Computed values

free-standing GaSe monolayer with Mg at the Ga site
functional: dielectric-dependent range-separated hybrid r²SCAN
preferred charge state when the Fermi level lies at the middle of the band gap: -1 e
most positive stable charge state: 1 e
stable charge state, min.: -1 e

Ag-for-Te substitution in a freestanding 2H-phase MoTe<sub>2</sub> monolayer
functional: HSE06
preferred charge state when the Fermi level lies at the middle of the band gap: 0.00 e
most positive stable charge state: 1 e
stable charge state, min.: -1 e